{"formula": "triclinic Mg2Cd4Se5Te", "sg": "P1", "case": "phosphorus-on-selenium substitution (P_Se) (site 5 of 5), 1-in-20 replacement", "xc": "HSE06", "calculated widest gap near the Fermi level [eV]": 1.679, "calculated gap between filled and empty levels [eV]": 0.000}
{"formula": "orthorhombic CsCNSe", "sg": "Pnma", "case": "(100) facet, 8.1 Å slab", "xc": "HSE06", "surface energy [J/m2]": 0.1}
{"formula": "monoclinic Ag6Al5", "sg": "Cm", "case": "neutral vacancy on the aluminum sublattice (V_Al) (next to 4 Ag and 8 Al), cell size N_atoms = 33", "xc": "r2SCAN+D4", "density of states within about 0.4 eV of the Fermi level [states/eV per atom]": 0.292}
{"formula": "cubic Fr2NaAlCl6", "sg": "Fm-3m", "xc": "HSE06", "calculated widest gap near the Fermi level [eV]": 5.383, "calculated gap between filled and empty levels [eV]": 5.383}